MoCdInF6 in P312
functional: HSE
theoretical band gap: 3.06 eV

cubic PbZn3S4 in P-43m, no. 215
functional: HSE
theoretical band gap: 1.55 eV

rhombohedral Cd5STe4 in R3m, no. 160
functional: HLE17
theoretical band gap: 1.08 eV

BaSr3O8 in Imm2
functional: GGA-PBEsol
theoretical band gap: 2.54 eV